Calculated properties

Within r2SCAN+rVV10//rev-vdW-DF2, the reaction WO2I2* → WOI2* + O* on Si-terminated tetragonal WSi2(112) (remark: this method puts whole depositions too far uphill; the surface itself rearranges) is found to have a reaction energy (each species adsorbed separately) of -0.47 eV. Within r2SCAN meta-GGA, an In atom (neighbours O at 2.06, 2.09, 2.15, 2.15 and 2.30 Å; nearest metal In at 3.38 Å; 4.75 Å from the defect) at an O vacancy (charge +1; the missing O was bonded to 3 In; nearest metals In at 1.5 Å, In at 1.9 Å, In at 3.4 Å, Zn at 3.5 Å and In at 3.5 Å) in a-InZnO (In:Zn = 2:1) (remark: not checked against measurements; a learned potential made the glass; it may ionize in a larger cell; this method's Ga and In couplings were 30 to 70% too small in two measured radicals; the isotropic part lacks core polarization; this form is never the stable one in HSE06) is found to have an isotropic ¹¹⁵In hyperfine coupling of 166 MHz, a principal ¹¹⁵In hyperfine value (smallest in size) of 163 MHz, a principal ¹¹⁵In hyperfine value (middle in size) of 163 MHz and a principal ¹¹⁵In hyperfine value (largest in size) of 171 MHz. the gas-phase ion-pair formation e⁻ + SiF4(thf) → SiF4⁻ + THF⁺ + e⁻ (thf: tetrahydrofuran) was studied in PBE0-D3(BJ)//ωB97X-D3(BJ) (remark: not checked against measurements), where its thermochemical threshold energy at 0 K equals 9.49 eV. Within harmonic transition-state theory on rev-vdW-DF2, the reaction CHOH* → CH* + OH* on Ni(111) (remark: this method missed its lab check on barriers) is found to have a log10 of the forward rate constant in s⁻¹ (200 °C) of 5.7, a log10 of the forward rate constant in s⁻¹ (300 °C) of 6.9, a log10 of the forward rate constant in s⁻¹ (400 °C) of 7.8 and a log10 of the backward rate constant in s⁻¹ (300 °C, per site at unit coverages) of 0.5. The etch step *MoOCl3 + *Cl → MoOCl4(g) (the Mo is an adatom, and takes Cl from the terrace) on Mo(110) whose terrace holds 5.4 Cl atoms per nm² (1.12 nm² cell) was studied in transition-state theory on RPBE//r2SCAN+rVV10 (remark: not checked against measurements; the products lie above the transition state; the saddle may be that of another motion), where its log10 of the rate constant of crossing the barrier in s⁻¹ (25 °C) equals 1.4, its log10 of the rate constant of crossing the barrier in s⁻¹ (250 °C) equals 6.2 and its log10 of the rate constant of crossing the barrier in s⁻¹ (600 °C) equals 8.7. The reaction O-H* + HfCl4 → O-HfCl3* + HCl at a full inhibitor layer of bis(dimethylamino)dimethylsilane (bound by SiMe2(NMe2)2 + H* → SiC4H12N* + C2H7N; 1.7 per nm²) on amorphous HfO2 with 6.7 OH per nm² (1.19 nm² cell, gas at 10 Pa) was studied in transition-state theory on rev-vdW-DF2//r2SCAN+rVV10 (remark: not checked against measurements; one patch of a glass that a learned potential made; with estimated vibrations), where its Arrhenius activation energy of the reaction from the adsorbed state (250 °C) equals 1.43 eV, its log10 of the rate constant of the reaction from the adsorbed state in s⁻¹ (250 °C) equals -0.7 and its log10 of the reaction probability per collision (250 °C) equals -1.9. A Pt atom (in C8H12Pt; bonded to 3 C, and to Al and 2 Ru of the surface) of reacted Pt(MeCp)Me3 (split into C8H12Pt (on Al and Ru), CH3 (on Al and Ru) and H (on Ru)) on bare RuAl(110) (coverage 1.00 per nm²) was studied in RPBE ΔSCF on r2SCAN+rVV10 geometries (remark: its lab check passed, but had no case like this; its calibration, in a metal, may not carry over; other products may be lower; less sure for a transition metal in a compound), where its core-level Pt 4f7/2 binding energy (from the Fermi level, calibrated to one measured line) equals 72.04 eV. a free-standing (001) film of 3 cation layers cut from monoclinic (P21/c) ZrO2 (bare) was studied in LDA on r2SCAN+rVV10 geometries (remark: not checked against measurements; it may have no barrier to the lower form; only metastable), where its surface energy (mean of both faces) equals 1.98 J/m2, its energy relative to the bulk monoclinic (P21/c) phase equals 1107.8 meV per cation and its magnitude of the difference between its faces' vacuum levels equals 0.23 eV. Within ωB97M-V/SMD//B3LYP-D4 with 12 explicit outer waters, aqueous [Ni(OH)4(H2O)2]²⁻ (octahedral, triplet) is found to have a total intrinsic atomic orbital charge on the outer waters of -0.89 e. the gas-phase reaction InH2(SiH3) → InH2 + SiH3 was studied in PBE0-D3(BJ), where its In-Si distance to the leaving ligand in the reactant equals 2.576 Å, its total Wiberg-Mayer bond order to the leaving ligand equals 0.97, its relaxed force constant of the bond that breaks equals 119 N/m, its Bader charge on the leaving ligand in the reactant equals -0.15 e and its electronic dissociation energy to unrelaxed fragments equals 268 kJ/mol. Within r2SCAN ΔSCF on r2SCAN+rVV10 geometries, an N atom (in C8H24N4Ta; bonded to 2 C and Ta; N-C 1.44 Å, N-Ta 2.06 Å) of reacted Ta(NMe2)5 (split into C8H24N4Ta (on Rh) and C2H6N (on Rh)) on bare Rh(111) (coverage 1.01 per nm²) (remark: not checked against measurements; other products may be lower; the hole is probably overscreened in this small cell; a charge-transfer final state, so the main line may lie higher) is found to have a core-level N 1s binding-energy shift (relative to N bonded to 2 C and Ta in gaseous Ta(NMe2)5, the mean over its unlike such atoms, after adding the adsorbate-free surface's work function) of 0.20 eV and a final-state (screening) part of the N 1s shift (relative to N bonded to 2 C and Ta in gaseous Ta(NMe2)5, the mean over its unlike such atoms, after adding the adsorbate-free surface's work function) of -1.61 eV. Within HSE06 on r2SCAN geometries, an O atom (bonded to 4 In at 2.12 to 2.22 Å) (the lower in coupling of 2 such) in non-crystalline In2O3 (defect-free, quenched sample 3) (remark: such values missed their lab check; a learned potential made the glass) is found to have a quadrupole coupling C_Q of ¹⁷O of -2.62 MHz. Within optB88-vdW//rev-vdW-DF2, Co(CH2CHCH2)(CO)(a) → Co(CO)(a) + CH2CHCH2(a), CoSi(100), Co/Si termination (remark: this method puts whole depositions too far uphill) is found to have a reaction energy (each species adsorbed separately) of 0.32 eV. Within LAK + Boltzmann transport with a constant mean free path, Sr3Tl5 [Cmcm] (r2SCAN structure, axes b < a < c) (remark: not checked against measurements) is found to have a transverse orbital magnetoresistance Δρ/ρ (averaged over three axes, with field times mean free path at 100 T nm) of 4.4 %, a transverse orbital magnetoresistance Δρ/ρ (averaged over three axes, with field times mean free path at 1000 T nm) of 82 %, a longitudinal orbital magnetoresistance Δρ/ρ (averaged over three axes, with field times mean free path at 100 T nm) of 2.4 % and a longitudinal orbital magnetoresistance Δρ/ρ (averaged over three axes, with field times mean free path at 1000 T nm) of 36 %. Within r2SCAN meta-GGA, 3C-SiC (F-43m) containing 1.5×10²¹ cm⁻³ of substitutional Ga_Si (3.12% of the Si sublattice) (periodic array of neutral dopants, at the undoped r2SCAN lattice) (remark: not checked against measurements) is found to have a mean linear lattice strain if the cell were freed of 0.214 %, a linear lattice strain per dopant density of 1.42 Å³ and a computed change in the band gap from the dopants' lattice strain alone of 0.004 eV. the Al atom adsorbed on the mixed Al–Ru termination of Os2Al3-type Ru2Al3(110) (ideal cut) was studied in r2SCAN meta-GGA (remark: not checked against measurements; this ideal face wouldn't be stable in equilibrium; uses lower magnetic states in which it wasn't relaxed), where its Vineyard attempt frequency (along [-110]) equals 7.1 THz and its magnitude of the saddle's imaginary frequency (along [-110]) equals 1.9 THz. Fluorine at an interstitial site (F(i)) in tetragonal BaTiO3 was studied in DD-RSH-CAM (remark: the perfect host is probably unstable at 0 K; a lower state may be missing; the guest may have taken a host atom's site; a further charge may be stable; this method missed its lab check), where its highest stable charge equals 2 e. Within scalar-relativistic r2SCAN, an isolated pair of neutral Tc and Cs atoms (lowest electronic state found) is found to have an energy of the next electron configuration found above the lowest (0.5 Å apart) of 0.23 eV, an energy of the next electron configuration found above the lowest (0.6 Å apart) of 0.37 eV, an energy of the next electron configuration found above the lowest (0.7 Å apart) of 0.42 eV, an energy of the next electron configuration found above the lowest (1.2 Å apart) of 0.06 eV, an energy of the next electron configuration found above the lowest (1.3 Å apart) of 0.82 eV and an energy of the next electron configuration found above the lowest (1.4 Å apart) of 0.20 eV. Within HISS, a Si dangling bond (backed by three O) with added O near the interface of SiO2 on Si(001) (3.1 Å into the amorphous SiO2 from interface 1) (remark: one site in one model; shallow levels aren't counted; a lower structure may be missing; the defect moves or rebonds away from this site) is found to have a stable charge across the gap of Si of -1 e. the reaction OH* → H* + O* on Si-terminated tetragonal MoSi2(112) precovered with 14.5 O per nm² (1.24 nm² cell) was studied in r2SCAN+rVV10//rev-vdW-DF2 (remark: the same calculation in rev-vdW-DF2 missed its lab check on clean surfaces' barriers; the surface itself rearranges; the layer rearranges into a lower form than its reference; the layer has a lower arrangement that the search missed; counts from the reactant's rearranged layer; the top may be too high, as its layer is in a higher form than the reactant's; may include a further rebuilding of the surface), where its activation barrier from the adsorbed reactant equals 1.11 eV. Within transition-state theory on rev-vdW-DF2//r2SCAN+rVV10 (no better than guessing on published processes), the initial uptake of MoCl5 after the inhibitor aniline (100 Pa; a full layer wherever it stays) on bare Mo(110) versus bare amorphous Al2O3 (precursor at 10 Pa) (remark: this method missed its lab check on sticking probabilities; first steps on ideal surfaces, not a film's selectivity; one patch of a glass that a learned potential made; the limits are for a further step that takes 1 s or no time; this approach missed its lab check on selectivity; uptake on bare Al2O3 may be too high) is found to have a lower limit of log10 of the uptake rate on Mo(110) over that on bare Al2O3 (250 °C) of -2.9, a lower limit of log10 of the uptake rate on Mo(110) over that on bare Al2O3 (550 °C) of -3.6, a upper limit of log10 of the uptake rate on Mo(110) over that on bare Al2O3 (250 °C) of 0.0 and a upper limit of log10 of the uptake rate on Mo(110) over that on bare Al2O3 (550 °C) of -2.5. Within HSE06 on r2SCAN geometries (VASP), Se on As's site at the intrinsic stacking fault on (111) in InAs [F-43m] (charge +1, relative to its site in the bulk on the polar fault's lower-energy side) (remark: not checked against measurements; uncertain by about 0.005 eV from the potential step across the fault) is found to have a site energy (0.4 Å from the fault's middle towards the anion face, in hexagonal stacking) of 0.001 eV and a site energy (3.1 Å from the fault's middle towards the cation face, in hexagonal stacking) of -0.009 eV. O interstitial near the amorphous Al2O3/amorphous InGaZn4O7 interface (2.5 Å into the amorphous InGaZn4O7 from interface 2, bonded to 3 In at charge 0, bonded to 3 In at charge -2) was studied in HSE06 hybrid DFT (remark: one site in one model; a metastable level; the glass itself may hold the carrier; the defect moves or rebonds away from this site; this method missed its lab check; includes rebonding), where its mass-weighted displacement ΔQ between the charge states (0/-1) equals 19.4 amu^½ Å. Within LAK on r2SCAN geometries, a Zn atom (neighbours O at 1.90, 1.96, 2.07 and 2.34 Å; nearest metal Ga at 3.04 Å; 2.32 Å from the defect) at an O vacancy (charge +1; the missing O was bonded to 1 In, 2 Ga and 1 Zn; nearest metals Ga at 1.8 Å, Zn at 2.3 Å, Ga at 2.4 Å, In at 2.5 Å and Ga at 3.6 Å) in amorphous phase of In-Ga-Zn-O with 1:2:1 cation stoichiometry (remark: a learned potential made the glass; this form is never the stable one in HSE06) is found to have a net s spin on the atom (in its PAW sphere) of 0.004 electrons, a net p spin on the atom (in its PAW sphere) of 0.007 electrons and a net d spin on the atom (in its PAW sphere) of 0.007 electrons.